When the gas-phase insertion pathway from Ta(CH₃)₃Cl₂ + SiCl₂ to Ta(SiCl₃)(CH₃)₃Cl is calculated with collision-limit rate theory on ωB97M-V//ωB97X-D3(BJ) (remark: this method missed its lab check on rates; no saddle was found, and the real rate may be far lower; may be far slower at low pressure), the log10 of an upper bound on the reaction probability per collision (400 °C, high-pressure limit) is -0.2.
When Ga substituting for Al next to a N interstitial in wurtzite AlN (charge +2, spin 1/2, about C1 symmetry, nucleus: N with 4 Al at 1.83 to 1.90 Å, 3.7 Å from the atom with the most spin) is calculated with PBEsol on HSE06 geometries, the isotropic ¹⁴N hyperfine coupling a is 4.61 MHz, the axial ¹⁴N hyperfine coupling b (A∥ = a + 2b) is 1.80 MHz, the quadrupole coupling eQVzz/h of ¹⁴N is -0.30 MHz and the net spin on the atom (in its Voronoi cell) is 0.034 electrons.
When N substituting for O next to Zr substituting for Hf in monoclinic HfO₂ (charge +2, spin 1/2, on the O site with 3 Hf at a mean 2.08 Å, about C1 symmetry, nucleus: O with 1 N at 1.38 Å, 2 Hf at 2.26 to 2.28 Å and 1 Zr at 2.28 Å, 1.38 Å from the atom with the most spin) is calculated with hybrid DFT (HSE06), the principal ¹⁷O hyperfine value (smallest in size) is 6.83 MHz, the principal ¹⁷O hyperfine value (middle in size) is 10.6 MHz, the principal ¹⁷O hyperfine value (largest in size) is -57.6 MHz and the core-polarization part of the isotropic ¹⁷O hyperfine coupling is 16.1 MHz.
When Sc on Zr's site next to a vacancy of O in monoclinic ZrO2 (P21/c) (charge 0, spin 1/2, on the O site with 3 Zr at a mean 2.09 Å, about C1 symmetry, nucleus: Zr with 6 O at 2.04 to 2.26 Å, 3.45 Å from the atom with the most spin) is calculated with DD-PBE0 on HSE06 geometries (remark: not checked against measurements), the quadrupole coupling eQVzz/h of ⁹¹Zr is -43.4 MHz.
We ran r2SCAN with a full core hole on an O atom (neighbours Ga at 1.83 Å (which has 4 O), Zn at 1.90 Å (3 O), In at 2.10 Å (5 O); 2.88 Å from the defect) at an O vacancy (charge +2; the missing O was bonded to 2 Ga and 1 Zn; nearest metals Ga at 2.5 Å, Ga at 2.9 Å, Zn at 3.0 Å, Ga at 3.6 Å and In at 3.8 Å) in amorphous InGaZnO4 of low density (4.75 g/cm³) (1 eV broadening, energy scale calibrated to ZnO's measured peak) (remark: not checked against measurements; a learned potential made the glass) and found that its peak cross-section of the O K-edge absorption (1st of 3 peaks) is 1.36 Mb, its peak cross-section of the O K-edge absorption (2nd of 3 peaks) is 0.60 Mb and its peak cross-section of the O K-edge absorption (3rd of 3 peaks) is 0.43 Mb.
When an O atom (bonded to 2 In and 1 Ga at 1.87 to 2.18 Å) in amorphous In-Ga mixed oxide with a molar In-to-Ga ratio of 3:1 (pristine structure from quench run 5) is calculated with HSE06 on r2SCAN geometries (remark: such values missed their lab check; a learned potential made the glass), the quadrupole coupling C_Q of ¹⁷O is 5.03 MHz.
We ran rev-vdW-DF2 on P absorbed interstitially just under the (100) surface of Ir (P areal density 1.7 nm⁻², energetically preferred site in the top 2.15 Å of the solid) (remark: this method missed its lab check on pure metals; the real surface reconstructs, unlike this one; a host atom moved far off its site) and found that its absorption energy (P taken from gaseous PH3 minus 3/2 H2, negative if exothermic) is 0.03 eV.
We ran rev-vdW-DF2 on the band of the Si-O stretch of OH bonded to Si (mixed with the motion of the slab's own bonds; bend of OH bonded to Si; the higher in wavenumber of 2 such; 6 modes per cell) at the reacting site before the step O-MoOCl3* + H2O → O-MoOCl2(OH)* + HCl (earlier: MoOCl4 binds at O-H and loses Cl as HCl) on alpha-cristobalite SiO₂ (101) surface carrying 4.9 × 10¹⁴ single silanols/cm² (lateral cell size 1.6 nm²) (remark: such values missed their lab check in r2SCAN+rVV10) and found that its harmonic wavenumber (intensity-weighted mean) is 946 cm-1.
When an ordered monolayer of the carboxylic acid C7H5F9O2 (R-COOH → RCOO* + ½ H2, R = 1H,1H,2H,2H-perfluorohexyl) on pristine Pt(111) (3.75 molecules per square nanometre, with 1 in the computational cell) is calculated with r2SCAN+rVV10 on rev-vdW-DF2 geometries (remark: this kind of calculation missed its lab check; such changes were mostly too negative), the change in work function on coating is 0.05 eV.
We ran r2SCAN+rVV10 on scandium- and hydrogen-doped tetragonal Hf₀.₅Zr₀.₅O₂ (space group P42/nmc) with Sc on 3.12% of the cation sites and H on 1.56% of the anion sites (fully relaxed, single Zr₁₆Hf₁₅ScO₆₃H SQS) and found that its volume per cation site is 33.20 Å³.
When the reaction Ru(EtCp)(dmpd)* + O* → Ru(CH3C(CH2)CHC(CH2)CH2)(EtCp)* + OH* on Ru(10-15) (dmpd: 2,4-dimethylpentadienyl) is calculated with r2SCAN+rVV10//rev-vdW-DF2 (remark: the same calculation in rev-vdW-DF2 missed its lab check; the barrier may be far too high, as the path may not begin at the reactant's lowest pose), the activation barrier from the separately adsorbed reactants is 1.79 eV.
When Bi substituting for Se in γ-InSe (3a site, CN = 3 (In), d_avg = 2.65 Å) is calculated with hybrid DFT (HSE06) (remark: not checked against measurements), the highest stable charge is 0.00 e and the lowest stable charge is -1 e.
We ran harmonic transition-state theory on r2SCAN+rVV10//rev-vdW-DF2 on the surface reaction SiH₄* → SiH₃* + H* over Rh(111) at a Me-amd coverage of 2.5 per nm² (1.57 nm² cell, Me-amd: N,N'-dimethylacetamidinate) (remark: the same calculation in rev-vdW-DF2 missed its lab check on clean surfaces' barriers; a bond is so stretched that an adsorbate may be little more than its pieces; the path may rise further; only an estimate, as no saddle converged; the slab's lower magnetic state isn't used) and found that its log10 of the backward rate constant in s⁻¹ (300 °C, per site at unit coverages) is -15.3.
We ran DFT (r2SCAN) on Be substituting for Ga next to Zr substituting for Ga in monoclinic Ga₂O₃ (C1-symmetry pair on gallium sites with coordination numbers 4 and 6, Q = 0 e) and found that its mean distance from Be to 2 O neighbours (for the defect's Be) is 1.651 Å and its net spin moment is 0 μB.
When monoclinic HfO₂, space group P21/c, with Sc on 3.12% and P on 3.12% of cation sites (fully relaxed, single Hf₃₀ScPO₆₄ SQS) is calculated with r2SCAN+rVV10, the effective coordination number of Sc is 6.4, the mean bond length of Sc is 2.146 Å, the effective coordination number of Hf is 6.5, the mean bond length of Hf is 2.118 Å, the effective coordination number of P is 4.0 and the mean bond length of P is 1.556 Å.
When a Hf atom (bonded to 6 O at 2.02 to 2.39 Å and 1 N at 2.10 Å; bonded to the added N; 1.3 Å into the monoclinic HfO2 from the interface) at an O vacancy with added N (charge -1; 0.3 Å into the monoclinic HfO2 from the interface) in a stack of m-HfO₂(001) on a-SiO₂ is calculated with PBEsol ΔSCF on HSE06 geometries (remark: atoms' shifts narrowly missed their lab check; one small model of the interface; the frozen core made Hf's shifts 21% too large in test molecules), the core-level Hf 4f binding-energy shift (relative to the same atom without the defect) is -0.79 eV, the initial-state part of the Hf 4f shift (relative to the same atom without the defect) is -0.73 eV and the final-state (screening) part of the Hf 4f shift (relative to the same atom without the defect) is -0.06 eV.
We ran RPBE ΔSCF on r2SCAN+rVV10 geometries on a Cl atom (bonded to 4 Ta of the surface) of reacted MoCl5 (split into Mo (on Ta) and 5 × Cl (on Ta)) on pristine Ta(110) (0.81 nm⁻² coverage) (remark: not checked against measurements; other products may be lower) and found that its core-level Cl 2p3/2 binding-energy shift (relative to Cl bonded to H in gaseous HCl, after adding the adsorbate-free surface's work function) is -2.88 eV.
When an In atom (neighbours O at 2.10, 2.15, 2.18, 2.24 and 2.62 Å; H at 1.82 Å; nearest metal In at 3.26 Å; 1.82 Å from the defect) at an O vacancy holding one H (charge -1; as H on metal; the missing O was bonded to 1 In and 3 Zn; nearest metals Zn at 2.2 Å, Zn at 2.2 Å, Zn at 2.2 Å, In at 2.3 Å and Zn at 2.7 Å) in amorphous In-Zn oxide (In:Zn = 1:1) is calculated with r2SCAN ΔSCF (remark: not checked against measurements; a learned potential made the glass; it may ionize in a larger cell; metals trap two of the electrons, and in HSE06 such forms are almost never as stable as charge +1; without the cell's charged background, about 0.2 eV higher per unit of positive charge), the core-level In 3d binding-energy shift (relative to its element's mean in the defect-free film) is -0.04 eV.
We ran DFT (r2SCAN) on an O atom (bonded to 3 Ga; 2.91 Å from the defect) at an O vacancy (charge +2; the missing O was bonded to 1 In and 2 Ga; nearest metals Ga at 2.4 Å, Ga at 2.6 Å, In at 2.6 Å, In at 3.0 Å and Ga at 3.1 Å) in amorphous In-Ga mixed oxide with a molar In-to-Ga ratio of 1:5 (remark: not checked against measurements; a learned potential made the glass; includes a lasting rearrangement of the glass; without the cell's charged background, about 0.2 eV higher per unit of positive charge; with the core hole its sign may differ) and found that its initial-state O 1s binding-energy shift (relative to its element's mean in the defect-free film) is 0.21 eV and its initial-state O 1s binding-energy shift (relative to the same atom without the defect) is -0.05 eV.
We ran r2SCAN on r2SCAN+rVV10 geometries on the reaction Ta-O + CH3OH → Ta-OCH3 + H-O of one molecule with one Ta-O bond in Ta₂O₅ in the amorphous state (attack at the Ta of one TaO6 unit, 2.11 Å bond taken as typical, leaving O shared by 3 Ta at 104° and 127° to this bond) (remark: barely checked against measurements; a learned potential made the glass; other bonds change too; probably about 0.2 eV too low, to judge by coupled cluster on molecules; the search is unsure in glasses with a metal; the attacked bond doesn't fully break; includes a lasting rearrangement of the glass) and found that its transition-state energy (relative to the free gas and the empty glass) is 2.63 eV.
When Gd substituting for As in monoclinic As₂Te₃ (4i Wyckoff site, 3 Te neighbours, mean distance 2.67 Å, chemical potentials set to the elemental phases) is calculated with rev-vdW-DF2 with HSE06 band edges (remark: a lower state may be missing; the guest's 4f shell is frozen; not checked against measurements), the formation energy with Fermi level in mid gap is -3.09 eV and the most stable charge with Fermi level in mid gap is 0.00 e.
When gaseous MoO2(CH3C(O)O)Cl is calculated with ωB97X-D3(BJ), the dipole moment is 5.02 D.
We ran DFT (r2SCAN) on Ta on Hf's site next to a vacancy of O in HfZrO4 (Pc) (polar orthorhombic phase, Hf and Zr in alternate (001) planes, charge -1, on the O site with 2 Hf at 2.12 to 2.24 Å and 2 Zr at 2.15 to 2.26 Å, atom: O with 1 Ta at 1.96 Å and 2 Zr at 2.08 to 2.14 Å, 2.0 Å from the defect) (remark: the vacancy's electrons may be shared out unevenly) and found that its Bader charge of O (ground state) is -1.30 e and its change in the Bader charge of O (from the perfect crystal) is 0.02 e.
We ran harmonic transition-state theory on optB88-vdW//rev-vdW-DF2 on the reaction AlH3(N(CH3)3)* → AlH2(N(CH3)3)* + H* on Al-terminated D023-ZrAl3(110) (remark: the same calculation in rev-vdW-DF2 missed its lab check on barriers; only an estimate, as no saddle converged) and found that its log10 of the forward rate constant in s⁻¹ (200 °C) is 11.9, its log10 of the forward rate constant in s⁻¹ (300 °C) is 12.0, its log10 of the forward rate constant in s⁻¹ (400 °C) is 12.1, its log10 of the backward rate constant in s⁻¹ (300 °C, per site at unit coverages) is 11.4 and its log10 of the reaction probability per collision from the gas (300 °C) is 0.0.
We ran rev-vdW-DF2 on an ordered monolayer of the phosphonic acid C6H6F9O3P (R-PO(OH)2 → RPO3H* + ½ H2, R = 1H,1H,2H,2H-perfluorohexyl) on pristine (100) face of TiN (3.2 molecules per square nanometre, with 2 in the computational cell) (remark: not checked against measurements) and found that its reaction energy per molecule (from the uncoated surface and the gas, negative if favourable) is -3.42 eV, its reaction energy per area (from the uncoated surface and the gas, negative if favourable) is -10.9 eV/nm² and its work function of the uncoated surface is 3.19 eV.
We ran r2SCAN+rVV10 on perovskite-structured PbTiO₃ ((111)-oriented film under -2% biaxial strain, space group P1) (remark: not checked against measurements; functionals give different space groups; one mode may be slightly unstable) and found that its strain energy relative to the stress-free cell is 35.4 meV per formula unit and its mean in-plane stress (positive if tensile) is -3.1 GPa.
We ran HSEsol on Cd substituting for Ga next to the Li interstitial in wurtzite GaN (lowest-energy structure taken separately for each charge) (remark: not checked against measurements) and found that its relaxation volume (charge 0) is 12.0 Å³, its slope of the formation energy with tensile biaxial strain in the (001) plane (charge 0) is -226 meV/%, its slope of the formation energy with tensile strain under uniaxial stress along [100] (charge 0, minimum over orientations) is -79 meV/% and its slope of the formation energy with tensile strain under uniaxial stress along [100] (charge 0, maximum over orientations) is -70 meV/%.
When Mg_2 cluster on the clean NiSi(010) surface, Pnma setting with b as the shortest lattice parameter (best structure from the search, no reaction with the substrate) is calculated with RPBE (remark: the same calculation in r2SCAN+rVV10 missed its lab check; the thin slab distorts; the surface is metastable, as it has a lower form), the binding energy per atom against isolated adatoms (positive if bound) is -0.02 eV, the energy to detach one atom as an isolated adatom is -0.05 eV, the energy per atom relative to the bulk metal is -0.64 eV and the binding energy per atom against free atoms (positive if bound) is 1.98 eV.
We ran DFT (r2SCAN) on ordered Ni-for-Cu substitution (1 per 16 Cu sites) in Cu (Fm-3m) (neutral Cu₁₅Ni cell, space group Im-3m) (remark: good to about 1 Å³) and found that its volume change per Ni atom (from the pure host) is -1.4 Å³.
We ran DFT (PBEsol) on an additional atom of silver in CoSi₂ (Fm-3m) (on a Co site, having kicked out the Co atom) (remark: not checked against measurements) and found that its formation energy relative to that of Ag's most stable site (extreme Co-rich limit, where a native defect costs no energy) is 0.11 eV, its formation energy relative to that of Ag's most stable site (extreme Si-rich limit, where a native defect costs no energy) is 0.97 eV and its formation energy relative to that of Ag's most stable site (chemical potentials midway between their two extremes) is 0.54 eV.
When the gas-phase protolysis Al(C2H5)3 + PH3 → Al(C2H5)2(PH2) + C2H6 is calculated with transition-state theory with Eckart tunneling on r2SCAN-D4//ωB97X-D3(BJ) (remark: the same calculation in ωB97M-V missed its lab check on rates), the log10 of the rate constant in cm³ molecule⁻¹ s⁻¹ (100 °C, high-pressure limit) is -20.2, the log10 of the rate constant in cm³ molecule⁻¹ s⁻¹ (200 °C, high-pressure limit) is -18.9, the log10 of the rate constant in cm³ molecule⁻¹ s⁻¹ (300 °C, high-pressure limit) is -17.9 and the log10 of the rate constant in cm³ molecule⁻¹ s⁻¹ (400 °C, high-pressure limit) is -17.2.
When Mg-doped antipolar orthorhombic Pbca Hf₀.₅Zr₀.₅O₂ with 6.25% Mg on the cation sites and 3.12% charge-compensating O vacancies on the O sites (lattice-matched to the polar phase's (111) plane under -2% biaxial strain, own minimum-energy orientation, cation disorder from a single Hf₁₅Zr₁₅Mg₂O₆₂ SQS) is calculated with DFT (LDA) (remark: not checked against measurements), the shortest edge of the pseudocubic cell is 4.928 Å, the middle edge of the pseudocubic cell is 5.007 Å and the longest edge of the pseudocubic cell is 5.132 Å.